{"compound": "amorphous SiOCN with 11 at.% H (Si₄₀O₄₀N₁₈C₁₀H₁₄ model)", "system": "one H2O molecule, site: bottleneck of one cell, ring atoms: 10 Si, 3 C, 2 N, 5 O, center to nearest atom of undisturbed glass: 2.29 Å, closest contact: H–O 1.59 Å", "method": "transition-state theory on r²SCAN+rVV10", "remark": "not checked against measurements; the glass is a bond-switching model; for the intact gas, which may also react with the glass; uncertain by an order of magnitude or more; a real film may be far more permeable", "log10 of that cell's dilute-gas permeability in mol/(m s Pa) at 200 °C": -17.4, "log10 of that cell's dilute-gas permeability in mol/(m s Pa) at 400 °C": -16.8}
{"compound": "gallium mononitride", "system": "Fe at an interstitial site, defect charge +2, total spin 2, approximate point group Cs", "method": "PBEsol on HSE06 geometries", "net unpaired spin on all iron atoms combined [electrons]": 3.12, "net unpaired spin on all gallium atoms combined [electrons]": 0.11, "net unpaired spin on all nitrogen atoms combined [electrons]": 0.77}